Relaxed structures from a DFT study of the reaction Ni(tmeda)Cl2* → NiCl2* + tmeda* on Al/Ni-terminated NiAl(110) precovered with 5.5 C2H5 per nm²

They can include metastable forms and reference structures, such as a clean host or a free molecule. Learned potentials proposed many of the starting structures, and made any amorphous part.

A slab (Al56C18H45Ni56), relaxed in rev-vdW-DF2 with the first 56 atoms held:
175
Lattice="14.112 0 0 -4.704 11.6418 0 0 0 27.5" pbc="T T F"
Ni 0 0 6
Ni 7.056 0 6
Al 4.704 0.832 6
Al 11.76 0.832 6
Ni 2.352 1.663 6
Ni 9.408 1.663 6
Al 0 2.495 6
Al 7.056 2.495 6
Ni 4.704 3.326 6
Ni 11.76 3.326 6
Al 2.352 4.158 6
Al 9.408 4.158 6
Ni 0 4.989 6
Ni 7.056 4.989 6
Al -2.352 5.821 6
Al 4.704 5.821 6
Ni 2.352 6.652 6
Ni 9.408 6.652 6
Al 0 7.484 6
Al 7.056 7.484 6
Ni -2.352 8.316 6
Ni 4.704 8.316 6
Al 2.352 9.147 6
Al 9.408 9.147 6
Ni 0 9.979 6
Ni 7.056 9.979 6
Al -2.352 10.81 6
Al 4.704 10.81 6
Ni 3.528 0 8.037
Ni 10.584 0 8.037
Al 1.176 0.832 8.037
Al 8.232 0.832 8.037
Ni 5.88 1.663 8.037
Ni 12.936 1.663 8.037
Al 3.528 2.495 8.037
Al 10.584 2.495 8.037
Ni 1.176 3.326 8.037
Ni 8.232 3.326 8.037
Al -1.176 4.158 8.037
Al 5.88 4.158 8.037
Ni 3.528 4.989 8.037
Ni 10.584 4.989 8.037
Al 1.176 5.821 8.037
Al 8.232 5.821 8.037
Ni -1.176 6.652 8.037
Ni 5.88 6.652 8.037
Al 3.528 7.484 8.037
Al 10.584 7.484 8.037
Ni 1.176 8.316 8.037
Ni 8.232 8.316 8.037
Al -1.176 9.147 8.037
Al 5.88 9.147 8.037
Ni -3.528 9.979 8.037
Ni 3.528 9.979 8.037
Al 1.176 10.81 8.037
Al 8.232 10.81 8.037
Al 4.708 0.808 10.028
Al 0.028 2.483 10.017
Al 7.05 2.466 10.013
Ni 4.687 3.303 9.976
Ni 11.747 3.329 10.002
Al 2.372 4.127 10.036
Al 7.062 7.423 10.022
Al 0.016 7.453 10.032
Al 2.417 9.142 10.014
Al 9.45 9.11 10.019
Ni 0.015 9.948 10.036
Ni 7.108 9.963 10.026
Ni 7.143 0.009 10.059
Al 11.761 0.794 10.052
Ni 2.342 1.599 10.136
Ni 9.383 1.584 10.096
Al 9.434 4.132 10.075
Ni 0.047 4.998 10.057
Ni 7.102 4.964 10.064
Al -2.336 5.797 10.109
Al 4.733 5.78 10.077
Ni 2.376 6.627 10.125
Ni 4.69 8.232 10.068
Al -2.329 10.781 10.1
Al 4.734 10.765 10.101
Ni 9.436 6.6 10.19
Ni -2.317 8.27 10.185
Ni -4.666 11.637 10.18
Ni 1.249 8.321 11.832
Ni 5.905 1.608 11.918
Ni 12.974 1.712 11.883
Ni 8.202 3.198 11.9
Ni 1.216 3.298 11.931
Ni 8.221 8.268 11.853
Ni -3.589 9.943 11.949
Ni 3.635 0.022 12.011
Al 10.595 2.464 12.046
Ni 3.537 4.924 11.975
Ni 5.935 6.562 12.026
Ni -1.08 6.656 12.025
Al 5.928 9.075 11.992
Ni 3.585 9.889 12.043
Al 1.261 10.795 11.985
Al 5.853 4.044 12.073
Al -1.139 4.098 12.059
Ni 5.871 11.609 12.061
Al 3.575 2.484 12.17
Ni 10.634 4.89 12.171
Al -1.075 9.174 12.193
Al 8.201 10.784 12.192
Al 1.223 5.73 12.283
Al 8.25 5.662 12.265
Al 3.605 7.377 12.286
Al 10.649 7.405 12.256
Al 1.179 0.846 12.487
Al 8.241 0.764 12.576
H -0.912 6.849 13.842
H -3.828 9.598 13.804
H -1.099 11.407 13.807
H 10.871 0.059 13.888
C 0.154 6.455 13.945
H 6.26 6.66 13.922
C 10.153 8.48 13.948
C 7.25 6.128 14.036
C 3.282 8.469 14.036
H 3.446 9.583 14.001
C -1.024 10.279 13.955
C 7.245 11.341 13.963
H 9.061 8.415 14.103
C 10.696 4.863 14.208
H 12.464 0.609 14.308
H 0.683 7.358 14.277
H 2.219 8.384 14.297
H -1.984 10.075 14.442
C 1.131 0.734 14.546
H 9.811 5.428 14.539
H 11.563 5.464 14.513
H 7.873 6.915 14.495
H 1.106 10.28 14.544
C 7.871 1.005 14.589
H 6.825 0.669 14.707
H 7.836 2.096 14.749
H 9.841 2.911 14.717
H 11.617 2.929 14.707
H 6.304 4.239 14.662
H 6.87 9.307 14.717
H -0.411 4.514 14.807
H -4.169 11.491 14.83
H 2.158 0.527 14.882
H -0.4 2.246 14.978
H 1.258 2.844 15.045
C 10.723 3.528 14.952
C 7.03 4.983 15.034
H 5.201 8.078 15.038
C 0.106 10.097 14.973
C 0.129 5.43 15.087
C 7.268 10.275 15.067
H 7.961 4.435 15.245
C 4.126 7.904 15.19
H -2.175 7.986 15.166
C 0.625 1.975 15.275
H 3.984 6.816 15.293
C -3.262 8.119 15.275
H 1.149 5.125 15.363
H 0.117 9.075 15.382
H 8.296 10.091 15.414
H 4.17 10.897 15.464
C 8.77 0.339 15.63
H 9.785 0.765 15.625
H 10.449 7.176 15.67
H -0.006 10.794 15.823
H 6.671 10.581 15.943
H 10.729 3.68 16.049
H 6.636 5.362 15.993
H -0.357 5.844 15.988
H -3.424 8.898 16.041
H 3.85 8.374 16.15
H 0.627 1.837 16.372
H 8.371 0.474 16.651
